Calculated properties

formula, symmetry, theory, maximum local magnetic moment [μB], μ0M [T], magnetic energy difference ΔE = E_other − EFM (lowest-energy other order) [meV per magnetic atom]
MnVF6, R-3, r²SCAN+U, 4.21, 0.00, -2.8